rutile SnO2, aluminum–aluminum defect pair (Al_Sn–Al_Sn), charge 0, spin 1, about C1 symmetry, nucleus: Sn with 6 O at 2.02 to 2.23 Å, 3.74 Å from the atom with the most spin by r²SCAN on HSE06 geometries (remark: the isotropic part lacks core polarization) → isotropic ¹¹⁹Sn hyperfine coupling a 54.4 MHz, axial ¹¹⁹Sn hyperfine coupling b (A∥ = a + 2b) 2.86 MHz